Calculated properties

DD-PBE0 on HSE06 geometries run on aluminum nitride (AlN), Ti_Al-Hf_Al, charge +1, spin 1/2, about Cs symmetry, nucleus: Al with 4 N at 1.87 to 1.91 Å, 2.96 Å from the atom with the most spin, mean of 2 alike finished: quadrupole coupling eQVzz/h of ²⁷Al = 3.63 MHz, net spin on the atom (in its Voronoi cell) = 0.003 electrons
DD-PBE0 on HSE06 geometries run on alpha-alumina [R-3c], Na_Al center, charge -1, spin 1/2, about C1 symmetry, nucleus: Al with 6 O at 1.84 to 2.01 Å, 1.87 Å from the atom with the most spin finished: quadrupole coupling eQVzz/h of ²⁷Al = -2.14 MHz, net spin on the atom (in its Voronoi cell) = -0.004 electrons